DFT results

## a-InGaZnO4 (cooling rate 270 K/ps), O atom (neighbours Ga at 1.86 Å (which has 5 O), Zn at 1.94 Å (4 O), In at 2.13 Å (5 O); 2.62 Å from the defect) at an O vacancy (charge 0; the missing O was bonded to 2 Ga and 1 Zn; nearest metals Zn at 1.6 Å, Ga at 1.8 Å, Ga at 1.8 Å, Zn at 3.2 Å and In at 3.4 Å)
LAK ΔSCF on r²SCAN geometries results
remark: not checked against measurements; a learned potential made the glass
core-level O 1s binding-energy shift (relative to its element's mean in the defect-free film): 0.05 eV

## alpha-quartz SiO2 (P3221), As on Si's site next to B on Si's site, charge 0, atom: O with 1 As at 1.64 Å and 1 B at 1.71 Å, 1.6 Å from the defect
PBEsol ΔSCF on r²SCAN geometries results
remark: such values missed their lab check
core-level O 1s binding-energy shift (relative to the perfect crystal): -0.25 eV

## hydroxylated monoclinic HfO2(-111) surface (2.3 terminal OH/nm², 2.3 bridging OH/nm²), O atom (in C9H21HfO3; bonded to C and Hf) of the adsorbed product of the step O-H* + Hf(OiPr)4 → O-Hf(OiPr)3* + iPrOH, coverage 0.76 per nm²
HSE06 ΔSCF on r²SCAN+rVV10 geometries results
remark: not checked against measurements; the product may have lower forms
core-level O 1s binding-energy shift (relative to O bonded to C and Hf in gaseous Hf(OiPr)4): -0.04 eV

## SiO2 film on (1-100)-oriented 4H-SiC, O atom (bonded to 1 H at 0.98 Å and 1 Si at 1.61 Å with an angle of 109°; bonded to the added H; 1.3 Å into the amorphous SiO2 from the interface) at interstitial H (charge -1; 0.6 Å into the amorphous SiO2 from the interface) in a stack
r²SCAN ΔSCF on HSE06 geometries results
remark: atoms' shifts narrowly missed their lab check; one small model of the interface; the H stays a proton, with its electrons on the stack's own atoms
core-level O 1s binding-energy shift (relative to the mean line inside the amorphous SiO2 without the defect): -1.79 eV

## amorphous indium gallium zinc oxide with an atomic ratio of In:Ga:Zn = 2:1:2, O atom (neighbours Ga at 1.91 Å (which has 5 O), In at 2.04 Å (5 O), In at 2.19 Å (6 O); 3.23 Å from the defect) at an O vacancy holding one H (charge -1; as H on metal; the missing O was bonded to 3 In; nearest metals In at 2.1 Å, In at 2.1 Å, In at 2.2 Å, Ga at 3.3 Å and In at 3.3 Å)
r²SCAN ΔSCF results
remark: not checked against measurements; a learned potential made the glass; metals trap two of the electrons, and in HSE06 such forms are almost never as stable as charge +1; without the cell's charged background, about 0.2 eV higher per unit of positive charge
core-level O 1s binding-energy shift (relative to its element's mean in the defect-free film): -0.92 eV

## β-Ga2O3, N_{O}–N_{O} pair, charge +2, on the O site with 3 Ga at 1.84 to 1.94 Å, atom: O with 4 Ga at 1.91 to 2.07 Å, 3.2 Å from the defect
r²SCAN ΔSCF results
remark: such values missed their lab check
core-level O 1s binding-energy shift (relative to the same site in the perfect crystal): 0.88 eV
core-level O 1s binding-energy shift (relative to the mean over O's sites in the perfect crystal): 0.98 eV
initial-state part of the O 1s shift (relative to the same site in the perfect crystal): 1.00 eV
final-state (screening) part of the O 1s shift (relative to the same site in the perfect crystal): -0.12 eV

## bare NiSi(010), in the setting Pnma, whose b is the shortest axis, O atom (bonded to C, and to Si of the surface; accepting an H bond from O) of intact adsorbed hexafluoroacetylacetone (enol), coverage 0.89 per nm²
r²SCAN ΔSCF on r²SCAN+rVV10 geometries results
remark: not checked against measurements; the thin slab distorts; the surface is metastable, as it has a lower form
core-level O 1s binding-energy shift (relative to O bonded to C in gaseous Hhfac, after adding the adsorbate-free surface's work function): -1.85 eV
initial-state part of the O 1s shift (relative to O bonded to C in gaseous Hhfac, after adding the adsorbate-free surface's work function): 0.53 eV
final-state (screening) part of the O 1s shift (relative to O bonded to C in gaseous Hhfac, after adding the adsorbate-free surface's work function): -2.38 eV

## α-Al2O3 (R-3c, No. 167), P_{Al}, charge 0, atom: O with 3 Al at 1.78 to 1.92 Å, 2.4 Å from the defect
HSE06 ΔSCF on r²SCAN geometries results
remark: such values missed their lab check
core-level O 1s binding-energy shift (relative to the perfect crystal): -1.09 eV

## amorphous indium gallium zinc oxide with an atomic ratio of In:Ga:Zn = 2:1:1, O atom (neighbours In at 2.09 Å (which has 5 O), In at 2.13 Å (4 O), In at 2.29 Å (6 O), In at 2.30 Å (6 O); 2.55 Å from the defect) at an O vacancy (charge +2; the missing O was bonded to 3 In; nearest metals In at 2.2 Å, In at 2.5 Å, Ga at 2.7 Å, Zn at 2.7 Å and Zn at 2.8 Å)
r²SCAN ΔSCF results
remark: not checked against measurements; a learned potential made the glass; includes a lasting rearrangement of the glass; without the cell's charged background, about 0.2 eV higher per unit of positive charge
core-level O 1s binding-energy shift (relative to its element's mean in the defect-free film): 0.58 eV

## amorphous In-Ga-Zn oxide (In:Ga:Zn = 1:4:1), O atom (of a hydroxyl; neighbours Ga at 1.86 Å (which has 4 O), Zn at 1.93 Å (4 O); H at 0.994 Å; 0.99 Å from the defect) at interstitial H (charge -1; as a hydroxyl; nearest metals Ga at 2.4 Å, Zn at 2.6 Å, In at 2.8 Å, In at 2.9 Å and Ga at 3.2 Å)
HSE06 ΔSCF on r²SCAN geometries results
remark: a learned potential made the glass; metals trap two of the electrons, and in HSE06 such forms are almost never as stable as charge +1; without the cell's charged background, about 0.2 eV higher per unit of positive charge
core-level O 1s binding-energy shift (relative to its element's mean in the defect-free film): 0.77 eV

## amorphous In-Ga-Zn oxide (In:Ga:Zn = 2:2:1), O atom (neighbours Ga at 1.95 Å (which has 6 O), In at 2.12 Å (5 O), Zn at 2.18 Å (5 O), In at 2.27 Å (5 O); 2.4 Å from the defect) at interstitial H (charge -1; as H on metal; nearest metals Zn at 1.8 Å, In at 1.8 Å, Ga at 2.5 Å, Ga at 3.1 Å and In at 3.2 Å)
r²SCAN ΔSCF results
remark: not checked against measurements; a learned potential made the glass; usually not the lowest form at this charge; without the cell's charged background, about 0.2 eV higher per unit of positive charge
core-level O 1s binding-energy shift (relative to its element's mean in the defect-free film): -0.55 eV

## clean Mo(110), O atom (bonded to C and Hf) of intact adsorbed Hf(OMe)4, coverage 0.89 per nm²
PBEsol ΔSCF on r²SCAN+rVV10 geometries results
remark: not checked against measurements; the hole is probably overscreened in this small cell
core-level O 1s binding-energy shift (relative to O bonded to C and Hf in gaseous Hf(OMe)4, after adding the adsorbate-free surface's work function): -0.65 eV

## amorphous In-Ga oxide (In:Ga = 1:1), O atom (neighbours Ga at 1.86 Å (which has 5 O), Ga at 1.88 Å (6 O), In at 2.07 Å (4 O); 3.52 Å from the defect) at an O vacancy (charge 0; the missing O was bonded to 1 In and 3 Ga; nearest metals In at 1.5 Å, Ga at 1.6 Å, Ga at 2.7 Å, Ga at 2.7 Å and Ga at 3.1 Å)
r²SCAN ΔSCF results
remark: not checked against measurements; a learned potential made the glass; includes a lasting rearrangement of the glass
core-level O 1s binding-energy shift (relative to its element's mean in the defect-free film): -0.22 eV

## SiO2/Si(001) (model 3), O atom (bonded to 2 Si at 1.60 Å with an angle of 156°; 2.9 Å from the defect's centre; 4.6 Å into the amorphous SiO2 from the interface) at an O dangling bond (backed by one Si) with F in place of the O (charge 0; 5.4 Å into the amorphous SiO2 from the interface) in a stack
PBEsol ΔSCF on HSE06 geometries results
remark: atoms' shifts narrowly missed their lab check; one small model of the interface
core-level O 1s binding-energy shift (relative to the mean line inside the amorphous SiO2 without the defect): -0.11 eV
initial-state part of the O 1s shift (relative to the mean line inside the amorphous SiO2 without the defect): -0.12 eV
final-state (screening) part of the O 1s shift (relative to the mean line inside the amorphous SiO2 without the defect): 0.01 eV

## a-HfO2 between two TiN(001) contacts (5.2 extra O/nm²), O atom (bonded to 1 Al at 1.76 Å and 2 Hf at 2.03 to 2.08 Å; bonded to the added Al; 4.0 Å into the amorphous HfO2 from the electrode's outer plane) at Al on Hf's site (3.1 Å into the amorphous HfO2 from the electrode's outer plane) in a stack
PBEsol ΔSCF on r²SCAN geometries results
remark: atoms' shifts narrowly missed their lab check; one small model of the interface; the stack has a lower, rebuilt form; includes a wider rearrangement of the stack; the shift's zero is unsure by a few tenths of an eV
core-level O 1s binding-energy shift (relative to the mean line 3 to 5.5 Å from the metal in the amorphous HfO2 without the defect): -0.36 eV
initial-state part of the O 1s shift (relative to the mean line 3 to 5.5 Å from the metal in the amorphous HfO2 without the defect): -0.70 eV
final-state (screening) part of the O 1s shift (relative to the mean line 3 to 5.5 Å from the metal in the amorphous HfO2 without the defect): 0.34 eV

## amorphous HfO2/monolayer MoS2 stack, O atom (bonded to 4 Hf at 2.09 to 2.43 Å; 2.6 Å from the defect's centre; 3.0 Å into the amorphous HfO2 from the interface) at an O dangling bond (backed by two Hf) (charge -1; 1.2 Å into the amorphous HfO2 from the interface) in a stack
PBEsol ΔSCF on HSE06+D3(BJ) geometries results
remark: atoms' shifts narrowly missed their lab check; one small model of the interface
core-level O 1s binding-energy shift (relative to the mean line inside the amorphous HfO2 without the defect): -0.32 eV
initial-state part of the O 1s shift (relative to the mean line inside the amorphous HfO2 without the defect): -0.37 eV
final-state (screening) part of the O 1s shift (relative to the mean line inside the amorphous HfO2 without the defect): 0.05 eV

## zircon-type HfSiO4, P_{Si}, charge +1, atom: O with 1 P at 1.54 Å and 2 Hf at 2.21 to 2.35 Å, 1.5 Å from the defect
HSE06 ΔSCF on r²SCAN geometries results
remark: such values missed their lab check
core-level O 1s binding-energy shift (relative to the perfect crystal): 1.44 eV

## Si4O5N2 film on the Si(001) substrate, O atom (bonded to 3 Si at 1.76 to 1.79 Å; 2.5 Å from the defect's centre; 2.3 Å into the Si from the interface) at interstitial H (charge +1; 0.9 Å into the Si from the interface) in a stack
r²SCAN ΔSCF on HSE06 geometries results
remark: atoms' shifts narrowly missed their lab check; one small model of the interface
core-level O 1s binding-energy shift (relative to the same atom without the defect): 2.14 eV

## amorphous indium gallium zinc oxide with an atomic ratio of In:Ga:Zn = 5:1:6, O atom (neighbours Zn at 1.93 Å (which has 4 O), Zn at 1.94 Å (5 O), Zn at 1.94 Å (4 O), Zn at 2.10 Å (5 O)), defect-free, quenched sample 1
HSE06 ΔSCF on r²SCAN geometries results
remark: not checked against measurements; a learned potential made the glass
core-level O 1s binding-energy shift (relative to its element's mean in the defect-free film): -0.07 eV

## Al2O3/SiO2 on Si(001), mean line of the regular O atoms inside the amorphous SiO2 on the channel's lower face in a stack
HSE06 ΔSCF results
remark: one small model of the interface; includes this model's interface dipole
core-level O 1s binding-energy shift (relative to the mean line inside the amorphous SiO2 on the channel's upper face): -0.24 eV

## aluminum-doped HfO2/SiO2 on (001) silicon, mean line of the regular O atoms inside the amorphous SiO2 on the channel's lower face in a stack
r²SCAN ΔSCF on HSE06 geometries results
remark: one small model of the interface; includes this model's interface dipole
core-level O 1s binding-energy shift (relative to the mean line inside the amorphous SiO2 on the channel's upper face): 0.14 eV

## In-Zn-O in the amorphous phase (In:Zn at. ratio 1:1), O atom (neighbours Zn at 2.00 Å (which has 4 O), Zn at 2.04 Å (4 O), In at 2.11 Å (5 O), In at 2.29 Å (5 O)), defect-free, quenched sample 4
HSE06 ΔSCF on r²SCAN geometries results
remark: not checked against measurements; a learned potential made the glass
core-level O 1s binding-energy shift (relative to its element's mean in the defect-free film): 0.42 eV

## film of ZrO2 on SiO2-covered Si(001), O atom (bonded to 2 Si at 1.61 to 1.63 Å with an angle of 147°; 2.6 Å into the amorphous SiO2 from the Si/SiO2 interface at the channel's lower face) in a stack
PBEsol ΔSCF on HSE06 geometries results
remark: atoms' shifts narrowly missed their lab check; one small model of the interface
core-level O 1s binding-energy shift (relative to the mean line inside the amorphous SiO2 on the channel's upper face): -0.02 eV
initial-state part of the O 1s shift (relative to the mean line inside the amorphous SiO2 on the channel's upper face): 0.02 eV
final-state (screening) part of the O 1s shift (relative to the mean line inside the amorphous SiO2 on the channel's upper face): -0.04 eV

## amorphous indium gallium zinc oxide with an atomic ratio of In:Ga:Zn = 2:1:3, O atom (neighbours Zn at 1.94 Å (which has 4 O), In at 2.04 Å (5 O), In at 2.05 Å (5 O); 3.08 Å from the defect) at an O vacancy (charge 0; the missing O was bonded to 2 In and 1 Zn; nearest metals Zn at 1.7 Å, In at 1.9 Å, In at 2.1 Å, In at 3.3 Å and Zn at 3.5 Å)
LAK ΔSCF on r²SCAN geometries results
remark: not checked against measurements; a learned potential made the glass; it may ionize in a larger cell
core-level O 1s binding-energy shift (relative to its element's mean in the defect-free film): -1.11 eV